Computed values

SbP5 (space group Cm), As replacing P (As_P) (site 2 of 5), 1 in 30 by SCAN+rVV10 (remark: doubtful: it includes the strain energy of another functional's geometry) -> substitution energy E_sub -0.02 eV
NiCu5 (space group P-3m1), (10-10)-oriented surface, 6.5 Å film by r2SCAN+rVV10 -> electron work function 4.59 eV
Rb2PdI6 (space group I4/m), (101)-oriented surface, 12.7 Å film by LDA -> VBM depth below vacuum 5.65 eV
Hf3ZrSe7Te (space group P3m1), Cl replacing Se (Cl_Se) (site 5 of 7), 1 in 21 by HSE06+D3(BJ) -> mean density of states in a window of roughly ±0.4 eV centred on E_F 0.204 states/eV per atom
Pd2NiAu (space group R-3m), (10-10) surface, 4.0 Å film by HISS (remark: doubtful: it includes the strain energy of another functional's geometry) -> specific surface energy 1.46 J m⁻²
WCo2Ni, (100) surface slab, about 9 Å thick ({110} on the underlying tetragonal axes), with Pt for the outermost Co by GAM -> electron work function 5.02 eV
ZrVRh6 (space group P4/mmm), W replacing vanadium (W_V), 1 in 4 by PBEsol -> mean density of states in a window of roughly ±0.4 eV centred on E_F 0.720 states/eV per atom
Ge2Bi2Te5 (space group P1), neutral Te vacancy (site 6 of 10), 36-atom cell by HSE06 -> calculated largest gap near E_F 0.496 eV, calculated HOMO-LUMO gap 0.496 eV
Ge3O4, (010) surface slab, about 12 Å thick by HISS -> VBM depth below vacuum 6.71 eV
Ca3Au4 (space group R-3), Ga replacing Au (Ga_Au) (site 1 of 3), 1 in 16 by r2SCAN -> substitution energy E_sub 0.99 eV
FeAuZn (space group P4/nmm), (101)-oriented surface, 11.3 Å film by HSE12s (remark: doubtful: it includes the strain energy of another functional's geometry) -> specific surface energy 1.12 J m⁻²
Sr3Mg3In8 (space group Immm), Y replacing Sr (Y_Sr) (17-fold site), 16.7% Y by mBEEF -> mean density of states in a window of roughly ±0.4 eV centred on E_F 0.360 states/eV per atom
MoPt2Ag (space group P4/mmm), neutral Ag-on-Mo antisite defect (Ag_Mo), 32-atom cell, from the pure elements by r2SCAN -> E_f 1.85 eV
VPd3 (space group P6_3/mmc), (0001)-oriented surface, 8.8 Å film by PBEsol -> total magnetic moment per atom 0.21 μB per atom
BaHf4S8 (space group R-3m), neutral S monovacancy (V_S) (site 1 of 2), 26-atom cell by r2SCAN -> mean density of states in a window of roughly ±0.4 eV centred on E_F 0.412 states/eV per atom
PtNi3Al4 (space group I4/mmm), In replacing Al (In_Al), 1 in 16 by PET-OMAD-S (machine-learned potential) -> substitution energy E_sub 1.41 eV
Pd3AuSn6 (space group R-3m), (11-20)-oriented surface, 8.8 Å film by r2SCAN (remark: doubtful) -> mean density of states in a window of roughly ±0.2 eV centred on E_F 0.407 states/eV per atom
Fr4CuBr3 (space group Cmmm) by PBEsol -> B_0 11 GPa
CoPt2Ni4 (space group R3m), (11-20)-oriented surface, 6.5 Å film by PBEsol -> mean density of states in a window of roughly ±0.2 eV centred on E_F 1.506 states/eV per atom, spin polarization near the Fermi level -68.35 %, maximum site-projected spin moment 1.997 μB
HfSn4SSe9, Cl replacing Se (Cl_Se) (site 2 of 9) in a sheet, 1 in 18 by r2SCAN+rVV10 (remark: doubtful) -> electron work function 5.32 eV
AuInCr4S8 (space group F-43m), neutral native Cr interstitial (Cr_i), 28-atom cell by r2SCAN -> maximum displacement of a host atom from its unrelaxed position 0.714 angstrom
Pb4AsI5 (space group C2/m), (010) surface, 8.9 Å film by LAK -> electron affinity (EA) 3.67 eV
Nb3Ir (space group Pm-3n), Ga replacing Ir (Ga_Ir), 25% Ga by TPSS -> mean density of states in a window of roughly ±0.4 eV centred on E_F 0.892 states/eV per atom
Sr2Pt5Ag5 (space group Pmmm) by HSE06 -> mean density of states in a window of roughly ±0.4 eV centred on E_F 0.273 states/eV per atom